Calculated properties

r2SCAN+rVV10 gives an unsupported 12-cation-layer HfO2 (101) slab cleaved from the centrosymmetric orthorhombic Pbcn phase (pristine surface, indexed using lattice parameters 4.9, 5.7 and 5.2 Å) (remark: not checked against measurements) a surface stress along the cell's 5.71 Å edge (positive if tensile) of 3.18 N/m, a surface stress perpendicular to the cell's 5.71 Å edge (positive if tensile) of 5.73 N/m and a magnitude of the shear surface stress along the cell's 5.71 Å edge of 0.13 N/m.
r2SCAN+rVV10 predicts that Co(CO)3(NO) on unpassivated NiSi(010) in Pnma notation (short axis = b) (molecularly adsorbed at 0.89 per nm²) (remark: partly dissociated, with a bond stretched by over 18%; the thin slab distorts; the surface is metastable, as it has a lower form; a bond of the surface opens) has a largest change in Co-N bond length on adsorption of 0.383 Å, a largest change in N-O bond length on adsorption of 0.346 Å and a largest change in Co-C bond length on adsorption of 0.052 Å.
PBE0-D3(BJ)//ωB97X-D3(BJ) predicts that the gas-phase dissociative electron attachment e⁻ + SiF3(dmp) → SiF2(dmp)⁻ (rearranged) + F (dmp: 3-dimethylaminopropyl) (remark: not checked against measurements) has a thermochemical threshold energy at 0 K of 5.42 eV.
RPA@PBEsol//r2SCAN+rVV10 gives pyridine adsorbed on α-cristobalite SiO2(101) with 4.9 single silanols per nm² (molecularly adsorbed at 0.61 per nm²) (remark: the same calculation in CCSD(T)-corrected RPA+rSE missed its lab check) an adsorption energy (negative if bound) of -0.72 eV.
RPBE gives O on S's site next to Ta on Mo's site in 2H-MoS2 [P63/mmc] (2H polytype, at the measured lattice, charge -1, Cs symmetry, local vibrational mode: the highest of 3) a harmonic wavenumber of 529 cm-1.
rev-vdW-DF2//PBE0-D3(BJ) gives the gas-phase reaction Ni(tmeda)Cl2 → NiCl2 + tmeda (tmeda: tetramethylethylenediamine) (remark: not checked against measurements) a reaction enthalpy at 298 K of 178.7 kJ/mol.
r2SCAN+rVV10//rev-vdW-DF2 predicts that Ti(C2H5)I3 adsorbed on Al-terminated γ-TiAl(110) (remark: the same calculation in rev-vdW-DF2 missed its lab check; the slab's lower magnetic state isn't used) has a formation energy (against Ti(s), CH4(g), HI(g) and H2(g)) of -4.61 eV.
rev-vdW-DF2 gives Sb in place of one Pt atom 4.6 Å below the Pt(111) surface (remark: this method missed its lab check on pure metals) a substitution energy (Sb taken from gaseous SbH3 minus 3/2 H2, Pt returned to solid Pt) of -2.08 eV.
PBEsol ΔSCF on r2SCAN+rVV10 geometries gives an N atom (bonded to 2 C and Hf, and to In of the surface) of intact adsorbed Hf(NMe2)4 on pristine am-InGaZnO4 surface (areal coverage of 0.86 per square nanometer) (remark: not checked against measurements; one small patch, and a learned potential made the glass; partly dissociated, with a bond stretched by over 18%) a core-level N 1s binding-energy shift (relative to N bonded to 2 C and Hf in gaseous Hf(NMe2)4) of 0.87 eV.
HSE06 (partly with r2SCAN force constants) + T-matrix and Boltzmann transport predicts that interstitial H in wurtzite BeO [P63mc] (charge -1, no free-carrier scattering, 1e20 defects/cm³) (remark: the same calculation in r2SCAN missed its lab check on dopants that give free carriers; the defect's scattering is probably a little low) has a mean phonon-defect scattering rate from the force-constant change alone (3 THz) of 0.59 ns⁻¹, a mean phonon-defect scattering rate from the force-constant change alone (4 THz) of 1.8 ns⁻¹, a mean phonon-defect scattering rate from the force-constant change alone (6 THz) of 9.3 ns⁻¹, a mean phonon-defect scattering rate from the force-constant change alone (8 THz) of 40 ns⁻¹, a mean phonon-defect scattering rate from the force-constant change alone (12 THz) of 110 ns⁻¹ and a mean phonon-defect scattering rate from the force-constant change alone (16 THz) of 110 ns⁻¹.
RPBE//r2SCAN+rVV10 gives H2O adsorbed on a full inhibitor layer of aniline (bound by aniline → C6H6N* + ½ H2; 5.4 per nm²) on clean copper (111) surface (cell footprint 1.48 nm²) (remark: r2SCAN+rVV10 missed its lab check on layers' densities and losses; the reference surface relaxed to a lower form) a molecular adsorption energy (negative if bound) of 0.82 eV.
RPBE//rev-vdW-DF2 predicts that Al(Me-amd)(C2H5)2 on CoAl(110), mixed Al/Co termination (Me-amd: N,N'-dimethylacetamidinate) (remark: the same calculation in rev-vdW-DF2 missed its lab check) has an adsorption energy (negative if bound) of 0.35 eV and a formation energy (against Al(s), CH4(g), NH3(g) and H2(g)) of 7.91 eV.
r2SCAN+rVV10//rev-vdW-DF2 gives the reaction Ti(HN(CH3)2)(N(CH3)2)2Cp(NH)* → Ti(N(CH3)2)2Cp(NH)* + HN(CH3)2* on N/Ti-terminated TiN(100) (remark: this method puts whole depositions too far uphill) a reaction energy (each species adsorbed separately) of -0.57 eV.
HSE predicts that the Cu-N pair (Cu(Zn)–N(O)) in O1 Zn1 (charge +2, spin 1, about Cs symmetry, nucleus: O with 1 Cu at 1.85 Å and 3 Zn at 1.96 to 2.00 Å, 2.99 Å from the atom with the most spin, mean of 2 alike) has an isotropic ¹⁷O hyperfine coupling a of -11.2 MHz, an axial ¹⁷O hyperfine coupling b (A∥ = a + 2b) of -6.68 MHz, a quadrupole coupling eQVzz/h of ¹⁷O of -1.11 MHz, a field-gradient asymmetry η of 0.33, a net spin on the atom (in its Voronoi cell) of 0.071 electrons and a net s spin on the atom (in its PAW sphere) of 0.003 electrons.
r²SCAN predicts that interstitial H in amorphous In-Zn oxide (In:Zn = 1:1) (charge -1, as a hydroxyl whose O is bonded to In at 2.17 Å, Zn at 2.18 Å, In at 2.36 Å, with the next O 1.91 Å from H) (remark: a learned potential made the glass; this method's wavenumbers just missed their lab check) has a harmonic O-H stretch wavenumber of 3360 cm-1, a O-H bond length of 0.985 Å and a Bader charge of H of 0.60 e.
one-shot HSE06 on r2SCAN+rVV10 orbitals and geometries predicts that a substrate-free film of 8 cation planes cut parallel to (100) from a halite-type MgO crystal (Fm-3m) ((2×2) surface cell of 35 Å², 5 H2O adsorbed per side) (remark: not checked against measurements; some molecules are loosely bound and turn easily; sensitive to the arrangement of H; the k-mesh can miss a band edge) has an electron affinity (from the bulk band edge, mean of both faces) of -1.25 eV.